Formula & System & Functional & Remark & ⁷¹Ga quadrupolar coupling constant C_Q [MHz] \\
\hline
amorphous InGaZnO4 with a low mass density of 5.24 g cm⁻³ & Ga atom (bonded to 4 O at 1.81 to 1.89 Å), non-defective cell, melt-quench realization 6 & HSE06 on r2SCAN geometries & such values missed their lab check; a learned potential made the glass & 14.3 \\